When NiRhF6 (R-3) (ε_biax = +2.4% in the (0001) plane, all other strains zero) is calculated with sX-LDA, the calculated band gap is 2.76 eV.
When CdTiTeO6 (P312) is calculated with SevenNet-0 (machine-learned potential), the lowest optical phonon at the zone centre (negative if imaginary) is 83.86 cm⁻¹.
When VRuF6 (R-3) is calculated with hybrid DFT (HSE06), the largest spin moment on one atom is 1.657 μB.
We ran N12 on Na2BaSrSb2 (P-4m2) and found that its lowest optical phonon at the zone centre (negative if imaginary) is 52.50 cm⁻¹.